Computed values

- Hf2Zn3 (space group Cmcm): PBEsol E_f -0.22 eV/atom
- BaBi2As (space group C2/m): HSE06 (remark: doubtful: it includes the strain energy of another functional's geometry) E_f -0.55 eV/atom
- Y2Ti2Ga2B (space group C2/m): HSE06 E_f -0.40 eV/atom
- Sc3Pd2Al2Ga2 (space group Pm): SevenNet-0 (machine-learned potential) E_f -0.81 eV/atom
- Zr2TeSe (space group Amm2): HSE06 E_f -1.20 eV/atom
- ordered Ga0.6Al0.4P0.4Sb0.6 (space group R3m): PET-OMat-S (machine-learned potential) E_f -0.22 eV/atom
- Zr3PtRhPdAlIn2 (space group Pm): r2SCAN+rVV10 (remark: doubtful: it includes the strain energy of another functional's geometry) E_f -0.88 eV/atom
- V4Mo5 (space group C2/m): HSE06 (remark: doubtful: it includes the strain energy of another functional's geometry) E_f -0.14 eV/atom
- LaYSiO5 (space group Pc): PBEsol E_f -3.40 eV/atom
- Y4Ni3PdSi2 (space group Cm): MS-B86bl (remark: doubtful: it includes the strain energy of another functional's geometry) E_f -0.69 eV/atom
- Ir2Si (space group Pnma): r2SCAN+SOC (remark: doubtful: it includes the strain energy of another functional's geometry) E_f -0.46 eV/atom
- YSc2N3 (space group P4/nmm): MS-PBEl (remark: doubtful: it includes the strain energy of another functional's geometry) E_f -1.78 eV/atom
- Ta3C2 (space group R-3m): r2SCAN E_f -0.75 eV/atom
- CaGe3 (space group I4/mmm): PET-MAD-S 1.6 (machine-learned potential) E_f -0.25 eV/atom
- La2IrPd (space group P4/mmm): BLYP (remark: doubtful: it includes the strain energy of another functional's geometry) E_f -0.83 eV/atom
- Li2TiF6 (space group P-31m): OFR2 E_f -3.25 eV/atom
- CaZr4Zn5 (space group P4/mmm): PBEsol E_f -0.26 eV/atom
- Sn3Si6C (space group Imm2): PBEsol E_f 0.35 eV/atom
- Sb2STe2 (space group Pm), 2D form, 1 layer: r2SCAN+rVV10 (remark: doubtful: it includes the strain energy of another functional's geometry) E_f -0.12 eV/atom
- WTi2VC4 (space group C2/m): PET-OMAD-S (machine-learned potential) E_f -0.65 eV/atom
- Ir4Pb3Ge (space group Pmm2): r2SCAN-L (remark: doubtful: it includes the strain energy of another functional's geometry) E_f 0.10 eV/atom
- YAuBi2 (space group P4/nmm): HSE06 (remark: doubtful: it includes the strain energy of another functional's geometry) E_f -0.60 eV/atom
- half-Heusler ZrNiGe (space group F-43m): MACE-MPA-0 (machine-learned potential) E_f -0.74 eV/atom
- cubic Rb3Bi: AM05 E_f -0.42 eV/atom
- MgSbSe2Br (space group C2/m): LAK (remark: doubtful: it includes the strain energy of another functional's geometry) E_f -0.94 eV/atom
- Ti3Nb3GeSi2 (space group P-62m): HSE06 E_f -0.74 eV/atom
- Hf3Zr2TiAg6 (space group Cmm2): r2SCAN+SOC E_f -0.10 eV/atom
- ordered SnGeSe1.75S1.25 (space group P1): r2SCAN-L (remark: doubtful: it includes the strain energy of another functional's geometry) E_f -0.39 eV/atom
- SrY2O4 (space group Cmcm): MACE-MPA-0+D3(BJ) (machine-learned potential) E_f -3.55 eV/atom
- AlB2N3 (space group P63/mcm), 2D form, 1 layer: N12 (remark: doubtful: it includes the strain energy of another functional's geometry) E_f -1.03 eV/atom
- RbMnBr3 (space group P63/mmc): WC (remark: not the ground state) E_f -1.46 eV/atom
- Sc8BiSb3S4 (space group Fmm2): PBEsol E_f -1.39 eV/atom